{"formula": "bare monoclinic HfO2(001)", "case": "surface Hf atom (bonded to 6 O and H; 1.2 Å below the adsorbate-free surface's top heavy atom) beside intact adsorbed trisilylamine, coverage 0.95 per nm²", "xc": "r2SCAN ΔSCF on r2SCAN+rVV10 geometries", "remark": "its lab check passed, but had no case like this; the surface is metastable, as it has a lower form; its calibration, in a metal, may not carry over; at best metastable, as a reacted form is lower; a bond of the surface opens; less sure for a transition metal in a compound", "Hf 4f7/2 core ionization energy (relative to the vacuum level of the surface with no adsorbate, calibrated using one experimental peak) [eV]": 22.18}